substitutional W (Si site) at the (110) twin boundary of NiSi in the MnP structure, solute coverage of 1.47 nm⁻² by DFT (r2SCAN) (remark: not checked against measurements) -> segregation energy from the same sort of site in bulk NiSi (negative if bound) (most stable site) -1.41 eV